{"compound": "NaBH4", "space_group": "P42/nmc", "system": "(110) surface, 9.0 Å film", "method": "sX-LDA", "calculated min. direct gap [eV]": 6.857}